Compound & Symmetry & Method & Volume [Å³/atom] \\
\hline
ordered SnTe0.75Se0.25 & Pm-3m & PET-MAD-S 1.6 (machine-learned potential) & 31.4 \\